Simulation summary

With r²SCAN, we obtain for CdGa2O4 (space group P-42m) (+2.4% biaxial strain in the (001) plane) a lowest optical phonon at the zone centre (negative if imaginary) of 91.24 cm⁻¹, a mean electronic relative permittivity of 3.579 and a long-wavelength refractive index (mean over directions) of 1.892.
With GGA-PBEsol, we obtain for Ba2YZrO6 (space group C2/m) a lowest optical phonon at the zone centre (negative if imaginary) of 56.61 cm⁻¹.
With r²SCAN, we obtain for AcGaF6 (space group R-3m) (at 8 GPa) a lowest optical phonon at the zone centre (negative if imaginary) of -100.0 cm⁻¹, a mean electronic relative permittivity of 2.543, a long-wavelength refractive index (mean over directions) of 1.595 and a birefringence (extraordinary less ordinary index) of 0.021.
Calculations on NOCl (space group P21/c, monoclinic) (at 6 GPa) with PET-MAD-S 1.6+D3(BJ) (machine-learned potential) yield a lowest optical phonon at the zone centre (negative if imaginary) of 78.98 cm⁻¹.
Calculations on Mn2HfGeN4 (space group Cm, monoclinic) with GGA-PBEsol (remark: not the ground state) yield a lowest optical phonon at the zone centre (negative if imaginary) of -161.0 cm⁻¹.
Calculations on Sr2CuO4 (space group I4/mmm, tetragonal) (at 4 GPa) with HSE yield a lowest optical phonon at the zone centre (negative if imaginary) of 129.7 cm⁻¹.
With SevenNet-0 (machine-learned potential), we obtain for K3VS2Se2 (space group Cmm2, orthorhombic) a lowest optical phonon at the zone centre (negative if imaginary) of 21.31 cm⁻¹.
With GGA-PBEsol, we obtain for Ca4Bi2O (space group I4/mmm) a lowest optical phonon at the zone centre (negative if imaginary) of 59.63 cm⁻¹.